BaAuP in P-3m1
functional: r²SCAN+SOC
electronic DOS in a window of about ±0.4 eV centered on the Fermi energy: 0.127 states/eV per atom